- Cu4NH (P-42m), neutral Li interstitial, under +1.2% of biaxial strain in the (001) plane, 24-atom cell: vdW-DF2 (remark: doubtful: it relaxed to a cell whose proportions differ from the given one's by over 8%) calculated gap between filled and empty levels 0.000 eV